DFT results

| Formula | Space group | Case | Functional | Remark | Result |
|---|---|---|---|---|---|
| Ti2SrO5 | #5 | (100)-oriented surface, top layer O, then Sr, from the bulk band edges | HSE06 hybrid DFT | - | electron affinity 3.9 eV |
| perovskite caesium calcium fluoride | - | F_i defect | r²SCAN with HSE06 band edges | - | emission width at 300 K (electron capture at charge 0) 0.97 eV |
| GeSeS | #14 | N_S defect | r²SCAN+rVV10 with HSE06 band edges | - | transition level above valence band (+1/0) 0.40 eV; transition level below conduction band (+1/0) 2.21 eV; transition level above valence band (0/-1) 0.90 eV; transition level below conduction band (0/-1) 1.71 eV |
| monoclinic MnSb2S4 | - | (001)-oriented surface, top layer S, then Sb, from the bulk band edges | HSE06 hybrid DFT | - | ionization energy 5.3 eV |
| IGZO (ZnInGaO4) | #160 | Y_Zn defect | r²SCAN with HSE06 band edges | further charges may be stable | transition level below conduction band (+1/0) 0.03 eV |
| ditin trioxide (Sn2O3) | #148 | S_O defect | HSE06 hybrid DFT | - | transition level above valence band (0/-2) 2.75 eV; transition level below conduction band (0/-2) 0.47 eV |
| Si2BP | #122 | (101)-oriented surface, top layer P, then Si, from the bulk band edges | r2SCAN meta-GGA | - | electron affinity 5.0 eV |
| TlCl2 | #88 | (001)-oriented surface, top layer Cl, then Tl, from the bulk band edges | r²SCAN+rVV10 | - | ionization energy 7.5 eV |
| K2CdSbS4H | #2 | (010)-oriented surface, top layer K, then K and S, from the bulk band edges | HSE06 hybrid DFT | - | electron affinity 1.3 eV |
| Ir2Ru | #164 | (0001)-oriented surface, top layer Ir, then Ru | r2SCAN meta-GGA | - | work function 5.3 eV |
| scheelite-type potassium tetraoxotechnetate(VII) | #88 | N_O defect, under the most favorable growth conditions for the defect | r²SCAN with HSE06 band edges | - | formation energy with Fermi level in mid gap 3.22 eV |
| quartz-type germanium(IV) oxide | - | F_O-Si_Ge associate | HSE06 hybrid DFT | - | binding energy (positive if they attract) (Fermi level at the host's own trapped hole's level) 0.08 eV; binding energy (positive if they attract) (Fermi level at mid-gap) 0.08 eV; binding energy (positive if they attract) (between neutral defects) 0.14 eV |
| zirconium trisulphide (ZrS3) | #11 | Br_S defect, Wyckoff 2e, fractional coordinates (0.74, 0.25, 0.45), defect formation energy minimized over allowed chemical potentials | r²SCAN+rVV10 with HSE06 band edges | - | formation energy with Fermi level at valence band top (charge +1) -0.07 eV; formation energy with Fermi level at valence band top (charge 0) 1.80 eV |
| La8Ge3Se5 | #166 | (10-11)-oriented surface, top layer GeSe (out of GeSe3), then 4 La and, on the other side, top layer 2 Se (out of GeSe3), then 4 La | r²SCAN+rVV10 | - | mean surface energy 1.42 J/m²; mean tensile surface stress averaged over directions -0.1 N/m |
| ZnMg2P2 | #156 | H_i defect | HSE06 hybrid DFT | - | transition level above valence band (+1/-1) 1.09 eV; transition level below conduction band (+1/-1) 0.56 eV |
| UAs2O6 | #12 | - | r²SCAN+rVV10 | - | exfoliation energy 31.0 meV/Å²; exfoliation energy 88 meV/atom; layer ionisation energy 7.05 eV |